Simulation summary

PBE0-D3(BJ)//ωB97X-D3(BJ) run on gas-phase dissociation SiMe2Cl → SiMeCl + CH3 (remark: not checked against measurements) finished: bond dissociation energy at 0 K = 2.54 eV
scalar-relativistic ωB97M-V run on iron–platinum neutral-atom pair in isolation, energy: CM frame, scattering: classical, potential: repulsive part, state: lowest found (remark: not checked against measurements) finished: momentum-transfer cross section (at 100 eV) = 4.16 Å², momentum-transfer cross section (at 300 eV) = 2.71 Å², momentum-transfer cross section (at 1000 eV) = 1.58 Å², momentum-transfer cross section (at 3000 eV) = 0.885 Å²
harmonic transition-state theory on optB88-vdW//rev-vdW-DF2 run on the reaction Mo((CH3)3CNH)N* → Mo((CH3)3CN)N* + H* on Mo/N-terminated β-Mo2N(001) (remark: the same calculation in rev-vdW-DF2 missed its lab check on barriers; the program warned about an electronic state) finished: log10 of the backward rate constant in s⁻¹ (300 °C, per site at unit coverages) = 2.1
r²SCAN+rVV10 run on hydrogenated amorphous silicon carbonitride (SiCN:H) with 39% H (modelled as Si36N22C28H54), reaction Si-C + NH3 → Si-NH2 + H-C of one molecule with one Si-C bond, at one 1.96 Å bond picked for a low transition state, with the attacked Si bonded to 1 N and 3 C, and the leaving C to 1 H and 3 Si at angles of 102°, 111° and 121° to the bond (remark: the glass is a bond-switching model) finished: zero-point correction to the energy of the molecule beside the bond before it reacts (relative to the free gas and the empty glass) = 0.07 eV, zero-point correction to the transition-state energy (relative to the free gas and the empty glass) = 0.10 eV, zero-point correction to the reaction energy (from the free gas and the empty glass) = 0.09 eV
rev-vdW-DF2 with HSE06 band edges run on β-Si3N4 (space group P63/m), Y on Si's site, with the pure elements as reservoirs (remark: not converged with the cell's size; not checked against measurements) finished: formation energy with Fermi level in mid gap = 1.80 eV, most stable charge with Fermi level in mid gap = -1 e
LAK on r²SCAN geometries run on amorphous Ga-Zn oxide (Ga:Zn = 2:1), O atom (bonded to 3 Ga; 3.86 Å from the defect) at interstitial H (charge +1; as a hydroxyl; nearest metals Ga at 2.4 Å, Zn at 2.5 Å, Zn at 2.5 Å, Ga at 2.7 Å and Ga at 2.8 Å) (remark: such values missed their lab check; a learned potential made the glass) finished: quadrupole coupling C_Q of ¹⁷O = 5.03 MHz
r²SCAN+rVV10 run on free-standing (101) slab of tetragonal (P42/nmc) Hf0.5Zr0.5O2 with 8 cation layers, indexed on a 3.6 × 3.6 × 5.2 Å cell, Hf and Zr in alternate planes, in-plane lattice relaxed, with areas as cut, bare (remark: not checked against measurements) finished: surface energy (mean of both faces) = 1.4 J/m2, energy relative to the bulk monoclinic (P21/c) phase = 341.0 meV per cation, energy of the crystal that it was cut from relative to the bulk monoclinic (P21/c) phase = 94.9 meV per cation, magnitude of the difference between its faces' vacuum levels = 0.25 eV
CCSD(T)//PBE0-D3(BJ) run on gas-phase reaction WO2(OiPr)2 → WO2H(OiPr) + Me2CO (remark: not checked against measurements) finished: reaction enthalpy at 298 K = 172.3 kJ/mol
r²SCAN+rVV10 run on an O vacancy near the interface of amorphous Al2O3 on SnO(001), 2.7 Å into the SnO from interface 1, total charge +1, reaction: H in the O vacancy → the vacancy + H on a nearby anion (remark: one path at one site in one model; only H's modes are counted; not checked against measurements) finished: zero-point correction to the forward barrier (with hydrogen) = -0.033 eV, zero-point correction to the forward barrier (with deuterium) = -0.023 eV, zero-point correction to the reverse barrier (with hydrogen) = -0.189 eV, zero-point correction to the reverse barrier (with deuterium) = -0.134 eV, zero-point correction to the reaction energy (with hydrogen) = 0.157 eV, zero-point correction to the reaction energy (with deuterium) = 0.111 eV
HSE06 on r²SCAN geometries run on amorphous In-Ga-Zn oxide (In:Ga:Zn = 3:1:1), In atom (neighbours O at 2.07, 2.14, 2.14, 2.21 and 2.27 Å; nearest metal Ga at 2.98 Å; 2.26 Å from the defect) at an O vacancy (charge +1; the missing O was bonded to 3 In and 1 Zn; nearest metals In at 2.1 Å, In at 2.3 Å, Zn at 2.6 Å, In at 2.7 Å and Zn at 2.9 Å) (remark: a learned potential made the glass; it may ionize in a larger cell; this form is never the stable one in HSE06) finished: net s spin on the atom (in its PAW sphere) = 0.041 electrons, net p spin on the atom (in its PAW sphere) = 0.017 electrons, net d spin on the atom (in its PAW sphere) = 0.004 electrons
B2GP-PLYP-D3(BJ)//ωB97X-D3(BJ) run on gas-phase dissociation hmds → (CH3)2SiNSi(CH3)3 + CH3, parent molecule: bis(trimethylsilyl)aminyl radical (remark: not checked against measurements) finished: bond dissociation energy at 0 K = 1.46 eV
r²SCAN+rVV10 run on fluorinated ZnO(10-10) in the wurtzite structure, 11.9×10¹⁴ F/cm², ligand transfer F* + SiCl4 → Cl* + SiFCl3, which hands Cl to a top Zn atom (originally bonded to 4 F and 1 O; already with 1 Cl in place of as many F), cell area 1.34 nm² (remark: the surface is metastable, as it has a lower form) finished: Cl-Zn distance at the transition state (a bond that the reaction forms) = 3.25 Å, Si-F distance at the transition state (a bond that the reaction forms) = 1.94 Å, Si-Cl distance at the transition state (a bond that the reaction breaks) = 2.18 Å, F-Zn distance at the transition state (a bond that the reaction breaks) = 2.06 Å, lower bound on the transition state's imaginary frequency = 37 cm-1
r²SCAN-D4//ωB97X-D3(BJ) run on gas-phase dissociative ionization e⁻ + BH(NEtMe) → B(NEtMe) + H⁺ + 2 e⁻ (remark: not checked against measurements) finished: thermochemical threshold energy at 0 K = 16.86 eV
LDA run on monoclinic ZrO2 of space group P21/c doped with La at a 6.25% cation-site fraction and F at a 3.12% anion-site fraction, no applied stress, one SQS realization with cell contents Zr30La2O62F2 (remark: not checked against measurements) finished: shortest edge of the pseudocubic cell = 5.132 Å, middle edge of the pseudocubic cell = 5.217 Å, longest edge of the pseudocubic cell = 5.265 Å
B2GP-PLYP-D3(BJ)//ωB97X-D3(BJ) run on gaseous MoFCl3, name: trichlorofluoromolybdenum (remark: not checked against measurements) finished: vertical ionization energy = 8.93 eV, adiabatic ionization energy = 8.80 eV, vertical electron affinity = 1.63 eV, adiabatic electron affinity = 2.55 eV, anion vertical detachment energy = 3.49 eV
r²SCAN on r²SCAN+rVV10 geometries run on Mo(110) with one threefold-site O atom per two top-layer Mo atoms (2×1 periodicity), O atom (bonded to C) of intact adsorbed tricarbonyl(1,3-cyclohexadiene)ruthenium, adsorbate coverage of 0.89 per nm² (remark: at best metastable, as a reacted form is lower) finished: Bader charge of O (ground state) = -1.14 e, Bader charge of O (with the core hole, counting its charge) = -0.72 e, adsorbate's gain of Bader electrons with the core hole (which overstates the charge transfer) = 0.85